Computed values

With r²SCAN + Landauer transport, we obtain for Cu at the Σ9 (114)[1-10] symmetric tilt grain boundary in bcc Mo (substituting for Mo, 4.75 solute atoms per nm²) (remark: this method missed its lab check on pure metals' clean boundaries; may not be converged) a specific resistance added to the clean boundary's of 0.138 fΩ m², a specific resistance of 1.03 fΩ m², a mean electron reflection probability of 55.9 % and a Landauer conductance per area of 0.5428 ×10¹⁵ S/m².
With PBEsol + Landauer transport, we obtain for Ag at the Σ27 (115)[1-10] symmetric tilt grain boundary in fcc Cu (substituting for Cu, 3.01 solute atoms per nm²) (remark: the same calculation in r2SCAN missed its lab check on pure metals' clean boundaries; may depend on the cell's size; may not be converged) a specific resistance added to the clean boundary's of 0.014 fΩ m², a specific resistance of 0.136 fΩ m², a mean electron reflection probability of 13.3 % and a Landauer conductance per area of 0.9816 ×10¹⁵ S/m².
With r²SCAN + Landauer transport, we obtain for Cl on the Al site at the Σ3 (112)[1-10] symmetric tilt grain boundary of CsCl-type NiAl (4.98 solute atoms per nm²) (remark: this method missed its lab check on pure metals' clean boundaries; the solute changed the boundary's structure; may not be converged) a specific resistance added to the clean boundary's of 0.906 fΩ m², a specific resistance of 1.20 fΩ m², a mean electron reflection probability of 55.6 % and a Landauer conductance per area of 0.4646 ×10¹⁵ S/m².
Calculations on intergranular C in hcp Ru (Σ7 (0001) twist boundary) (interstitial, 2.26 solute atoms per nm²) with LAK + Landauer transport (remark: the same calculation in r2SCAN missed its lab check on pure metals' clean boundaries; the solute changed the boundary's structure; may not be converged) yield a specific resistance added to the clean boundary's of -0.046 fΩ m², a specific resistance of 0.588 fΩ m², a mean electron reflection probability of 49.9 % and a Landauer conductance per area of 0.8490 ×10¹⁵ S/m².